- inward migration of S at the PtSi(011) surface with Si termination, axes b < a < c, 1.3 S atoms/nm², from its most stable site up to 2.37 Å deep to that 2.37 to 4.73 Å deep: r2SCAN+rVV10 on rescaled rev-vdW-DF2 geometries (remark: not checked against measurements; a host atom moved far off its site; metastable, as a structure with a displaced host atom lies lower; the saddle leads to a state with a displaced host atom; not the effective barrier, as the route passes a lower minimum that would trap the atom) energy of the saddle point relative to the starting site, without zero-point energy 0.92 eV
- glassy Ga2O3, O atom (bonded to 3 Ga; 3.66 Å from the defect) at interstitial H (charge -1; as H on metal; nearest metals Ga at 1.5 Å, Ga at 2.2 Å, Ga at 2.7 Å, Ga at 2.8 Å and Ga at 2.9 Å): r2SCAN (remark: not checked against measurements; a learned potential made the glass; usually not the lowest form at this charge; without the cell's charged background, about 0.2 eV higher per unit of positive charge; with the core hole its sign may differ) initial-state O 1s core-level shift (CLS) from the mean O binding energy in the defect-free film -0.07 eV, change in the atom's initial-state O 1s binding energy on introducing the defect -0.20 eV
- gas-phase abstraction reaction of SiH2I2 with SiCl3 to give SiH2I and SiCl3I: ωB97M-V//ωB97X-D3(BJ) (remark: this method missed its lab check on activation energies) enthalpy barrier at 298 K with respect to the free reactants on the doublet potential energy surface 16.1 kJ/mol
- O vacancy with added 2 H near the interface of SiO2 on relaxed Si0.25Ge0.75(001), 0.0 Å into the a-SiO2 from interface 1: r2SCAN (remark: one site in one model; not checked against measurements) defect passivation energy with a reservoir of H2 molecules and a mid-gap Fermi level in Si0.25Ge0.75 (negative for an exothermic reaction) -0.02 eV
- reconstructed OH-terminated amorphous SiO2 after addition of HCl at 0.7 per nm², recoil ejection of HCl from the surface, HCl given 0.5007 eV along the outward surface normal as one unit, without covalent bonds to the substrate, Cl 0.22 Å beneath the top atom, 1.45 nm² cell, T = 0 K, one MD run: r2SCAN molecular dynamics (remark: a learned potential made the glass) largest displacement of any substrate atom when the HCl fragment breaks free of the surface 0.51 Å
- wurtzite BeO containing 16.7 at.% zinc relative to total cations, no applied stress, one quasirandom Be40Zn8O48 supercell, lowest-energy route found for polarity inversion of 48 f.u., path unconstrained: HSE06 on r2SCAN+rVV10 geometries (remark: not checked against measurements) transition-state energy for polarization switching, relative to the initial polar state 53.2 meV per formula unit
- wurtzite GaN (P63mc), S on N's site next to a vacancy of Ga, charge 0, spin 1, about C1 symmetry, nucleus: Ga with 4 N at 1.93 to 1.96 Å, 1.93 Å from the atom with the most spin, the higher in isotropic coupling's size of 2 such: HSE06 (remark: the isotropic part lacks core polarization) isotropic hyperfine parameter a(⁶⁹Ga) -50.2 MHz, ⁶⁹Ga anisotropic hyperfine parameter b (A∥ = a + 2b) 0.47 MHz
- heterobilayer of InSe stacked on polar α-In2Se3, 1×1-on-1×1 interface, polar layer strained to the common lattice, its dipole toward InSe relative to its dipole pointing away: rev-vdW-DF2 (remark: not checked against measurements; sensitive to the choice of valence shells) change in areal energy density 1.08 meV/Å²
- Al substituting for Si at the Σ3 (112)[1-10] symmetric tilt grain boundary in fluorite CoSi2, substituting on the most open Si site, one solute atom per 1.04 nm²: r2SCAN (remark: not checked against measurements) ΔE_seg from a substitutional site in bulk CoSi2 (negative = attractive) -0.54 eV
- isolated Mn adatom on Rh(111): PBEsol nearest-neighbor Rh distance at the lowest-energy site 2.44 Å, adsorption height at the most stable site, measured from the clean surface's topmost atom 1.87 Å, net Bader charge at the lowest-energy adsorption site 0.63 e, absolute Hirshfeld spin moment of the adatom at its most stable site 4.16 μB, energy of the hcp hollow relative to the fcc hollow -0.055 eV
- AlN, B–Y complex (B_Al–Y_Al), global-minimum configuration found for each charge state: HSE06 (remark: not checked against measurements) relaxation volume of the defect with charge +1, electron chemical potential at the VBM 8.2 Å3, V_rel (q = +1, EF = CBM) 15.2 Å3, biaxial strain coefficient of the formation energy ((001) plane, tensile strain positive) in charge state +1, Fermi energy at the valence-band maximum -135 meV/%, lowest slope of formation energy vs. tensile strain among defect orientations, uniaxial stress along [100], charge +1, Fermi level at the valence band maximum -90 meV/%, max. dE_f/dε over orientations (uniaxial stress ∥ [100], tensile ε > 0, q = +1, EF = E_VBM) 37 meV/%
- α-Al2O3, Al-site Ni, charge -2, spin 1/2, about C1 symmetry, nucleus: Ni with 4 O at 1.97 to 2.24 Å, part of the defect and with the most spin: PBEsol on HSE06 geometries (remark: not checked against measurements) eQV_zz/h for ⁶¹Ni 76.8 MHz